Formula  Symmetry  System  Functional  Remark  Result
orthorhombic Pb<sub>3</sub>SnTi<sub>2</sub>O<sub>9</sub>  Cmmm  pressure: 4.5 GPa  LAK  doubtful  harmonic mean of the directional hole effective masses 0.558 m0
RbKAu2  Fm-3m  at 4 GPa  optB88-vdW  -  minimum optical phonon frequency ω<sub>min</sub> at the Γ point (imaginary modes negative) 50.60 1/cm